Simulation summary

Q: What does PBEsol ΔSCF on r2SCAN+rVV10 geometries give for a surface Zr atom (bonded to 6 O, and to N of the adsorbate; 1.2 Å below the adsorbate-free surface's top heavy atom) beside reacted trisilylamine (split into SiH3 (on O) and H6NSi2 (on Zr)) on pristine monoclinic ZrO2(-111) (at a coverage of 0.75/nm²) (remark: its lab check passed, but had no case like this; its calibration, in a metal, may not carry over; other products may be lower; less sure for a transition metal in a compound)?
A: The Zr 3d5/2 BE (vs. E_vac of the adsorbate-free surface, one-point calibration to experiment) is 186.15 eV.